Computed values

Task: estimate the r2SCAN result for Co migration by the vacancy mechanism in HfC [Fm-3m] (on C's site, paired with a vacancy of C) (remark: not checked against measurements).
Answer: solute-vacancy binding energy (positive if they attract) 0.14 eV